Calculated properties

Compound; Symmetry; System; Method; Remark; Result; measured
Ge4Si7C; P3m1; -1.5% biaxial strain in the (0001) plane; DFT (PBEsol); -; cell volume per atom 18.9 Å^3/atom; -
orthorhombic Co₅B₂; Cmmm; -; rVV10; doubtful: it relaxed to a cell whose proportions differ from the given one's by over 8%; enthalpy of formation -0.06 eV atom⁻¹; -
orthorhombic W₂MoCo₃; Pmm2; under biaxial strain of +2.4% in the (010) plane; r2SCAN meta-GGA; doubtful; ΔE vs. the undeformed cell 10.47 meV/atom; -
triclinic C₇H₅Br₂NO₂; P1̄; uniaxial [001] strain of +3%, laterally clamped; rVV10; doubtful; average electron effective mass 6.05 m₀; -
tetragonal In₂ZnSnSe₄; I4̄2m; -; DFT-LDA; -; cell volume per atom 24.2 Å^3/atom; -
tetragonal GeSeS; P4/mbm; -; HSE06 hybrid DFT; -; calculated electronic band gap 0.00 eV; -
trigonal PtNiCu₂Al₆; P3m1; -; EAM (force field); -; "GH 8.01 GPa; Hill-averaged Young's modulus 23.30 GPa; elastic constant C11 100.6 GPa; elastic constant C12 98.20 GPa; elastic constant C13 60.30 GPa; elastic constant C33 128.0 GPa"; -
In4AlN5; Cm; -; SG4; -; cell volume per atom 14.3 Å^3/atom; -
cubic CuCr₄AlSe₈; F4̄3m; uniaxial strain ε = +1% along [110]; DFT (PBEsol); -; "density 5.524 g/cm3; average nearest-neighbor distance 2.424 Å; smallest first-neighbour distance of aluminum 2.414 Å; longest Al–X distance (X = first-shell neighbor) 2.420 Å; mean transverse strain ε_trans -0.317 %"; -
monoclinic cadmium(II) sulfate; C2/c; -; DFT (PBEsol); -; average Cd-site bond length (4 nearest neighbors) 2.235 Å; -
FeB-type MnB; Pnma; +1.5% biaxial strain in the (010) plane; r2SCAN-L; -; net magnetic moment μ 1.01 Bohr magnetons per atom; unstrained MnB (Pnma): saturation moment per atom = 0.96 μB
monoclinic CH₇N₇O₄; Pc; -; DFT-LDA; doubtful; average electron effective mass 7.37 m₀; -